First-principles data

formula & space group & case & theory & result \\
\hline
CoCu$_{10}$FePd$_{4}$ & C2/m, monoclinic & - & GGA-PBEsol & average DOS within approximately ±0.4 eV of the Fermi level 0.676 states/eV per atom; spin polarization near the Fermi level -40.30 %; maximum local spin moment 2.739 μB \\
Pd$_{6}$Se$_{7}$Te & Cm, monoclinic & - & rVV10 & average DOS within approximately ±0.4 eV of the Fermi level 0.464 states/eV per atom \\
Al$_{12}$IrRh$_{3}$ & Imm2, orthorhombic & +3.6% shear strain between [100] and [001] & BEEF-vdW & average DOS within approximately ±0.4 eV of the Fermi level 0.224 states/eV per atom; total energy per atom referenced to zero strain 1.885 meV atom⁻¹; stress in shear 1.196 GPa \\
GaSb$_{3}$Te$_{4}$Y$_{8}$ & R$\bar{3}$m, rhombohedral & - & GAM & average DOS within approximately ±0.4 eV of the Fermi level 0.361 states/eV per atom \\
Mo$_{3}$S$_{8}$Ta & Imm2, orthorhombic & - & r2SCAN+D3(BJ)-ATM & average DOS within approximately ±0.4 eV of the Fermi level 0.248 states/eV per atom \\
Ag$_{2}$Ca$_{3}$P$_{4}$Zn$_{2}$ & P$\bar{3}$m1, trigonal & - & vdW-DF-cx & average DOS within approximately ±0.4 eV of the Fermi level 0.097 states/eV per atom \\
Ni$_{4}$Si$_{4}$VZr$_{2}$ & Imm2, orthorhombic & - & r²SCAN & average DOS within approximately ±0.4 eV of the Fermi level 0.477 states/eV per atom; spin polarization near the Fermi level 18.55 %; maximum local spin moment 1.449 μB \\
Ti$_{9}$Mn$_{3}$CN$_{2}$ & P$\bar{3}$m1, no. 164 & - & HSE06 & average DOS within approximately ±0.4 eV of the Fermi level 0.457 states/eV per atom; spin polarization near the Fermi level -43.60 %; maximum local spin moment 4.323 μB \\
C$_{5}$STi$_{6}$ & C2/m, monoclinic & at 9 GPa & HSE06 & average DOS within approximately ±0.4 eV of the Fermi level 0.211 states/eV per atom \\
CaCu$_{6}$GdLa & P6/mmm, hexagonal & - & GGA-PBEsol & average DOS within approximately ±0.4 eV of the Fermi level 0.733 states/eV per atom; spin polarization near the Fermi level -16.78 %; Γ-point frequency of the computational cell's topmost phonon branch 229.8 cm^-1; maximum local spin moment 7.048 μB; energy relative to the P$\bar{6}$m2 ordering -0.532 meV atom⁻¹ \\
Al$_{5}$Fe$_{6}$Mn & Cmmm, orthorhombic & -3% biaxial strain in the (001) plane, other dimensions held & GGA-PBEsol & average DOS within approximately ±0.4 eV of the Fermi level 1.161 states/eV per atom; spin polarization near the Fermi level -3.45 %; maximum local spin moment 1.482 μB; total energy per atom referenced to zero strain 31.10 meV atom⁻¹; half-trace of the in-plane stress tensor (compression negative) -15.15 GPa \\
Al$_{6}$Cu$_{4}$IrNi & P4mm, tetragonal & - & r2SCAN+rVV10 & average DOS within approximately ±0.4 eV of the Fermi level 0.237 states/eV per atom \\
Co6Al5Ga3 & Pm & Pm order with 42% unlike pairs & r²SCAN & average DOS within approximately ±0.4 eV of the Fermi level 0.661 states/eV per atom; energy per atom referenced to the Pm-ordered phase with 75% unlike pairs 3.466 meV atom⁻¹ \\
BiSc & R$\bar{3}$m, rhombohedral & on the lattice of AmBi & PBEsol+SOC & average DOS within approximately ±0.4 eV of the Fermi level 0.344 states/eV per atom \\
V2W4C3N3 & P3m1 & - & GGA-PBEsol & average DOS within approximately ±0.4 eV of the Fermi level 0.306 states/eV per atom; Hill shear modulus 249.9 GPa; Young's modulus E in the Hill approximation 613.4 GPa; C11 689.7 GPa; C12 203.1 GPa; C13 186.8 GPa \\
ReSnTeS$_{2}$Se & Cm & ε$_{biax}$ = +3% in the (010) plane, all other strains zero & HSE06 & average DOS within approximately ±0.4 eV of the Fermi level 0.274 states/eV per atom \\